When TiVMo2O6 (No. 146) is calculated with DFT (LDA) (remark: doubtful), the average DOS within approximately ±0.2 eV of the Fermi level is 0.589 states/eV per atom, the spin polarisation in the vicinity of the Fermi level is -32.24 % and the maximum local spin moment is 1.007 μB.

We ran DFT-r2SCAN on Ag5Au2SnSb (No. 44) (remark: doubtful: it relaxed to a cell whose proportions differ from the given one's by over 8%) and found that its average DOS within approximately ±0.2 eV of the Fermi level is 0.332 states/eV per atom.

We ran DFT (LDA) on TiNbRu2Co2 (No. 44) and found that its average DOS within approximately ±0.2 eV of the Fermi level is 1.246 states/eV per atom.

We ran DFT-HSE06 on Ta4TiVFe2 (No. 123) (remark: doubtful: a missing or small moment may come from starting with too little spin, or none) and found that its average DOS within approximately ±0.2 eV of the Fermi level is 0.413 states/eV per atom.